Calculated properties

Calculations on hexagonal Zn₆ScMg₂ (P6/mmm) with PBEsol yield a heat of formation of -0.18 eV/atom.